Simulation summary

- cyclo[C(CHCH<sub>2</sub>)CHCHCHCH]* → cyclo[C(CHCH)CHCHCHCH]* + H* on Ru(10-11): RPBE//rev-vdW-DF2 energy barrier for the surface reaction from the adsorbed initial state 0.47 eV
- reaction Mo((CH3)3CN)2(N(CH3)2)2* → Mo((CH3)3CN)(N(CH3)2)2* + (CH3)3CN* on Mo(110) precovered with 3.4 C2H5 per nm², A = 1.75 nm²: r²SCAN+rVV10//rev-vdW-DF2 (remark: the same calculation in rev-vdW-DF2 missed its lab check on clean surfaces' barriers; the layer rearranges into a higher form than its reference, and a lower one may exist) energy barrier for the surface reaction from the adsorbed initial state 0.67 eV